Simulation summary

Crystal; Symmetry; Method; Remark; Highest phonon wavenumber at q = 0 (without LO–TO splitting) [cm^-1]
Pd3Ge2; P-3m1; PET-MAD-S 1.6 (machine-learned potential); without LO-TO splitting; 219
ZnCd3Te4; Pmm2; DFT (r2SCAN); without LO-TO splitting; 169
Hf2CuGe; P4/mmm; DFT (r2SCAN); without LO-TO splitting; 212
SrAl2O4; Fd-3m; DFT (r2SCAN); without LO-TO splitting; 780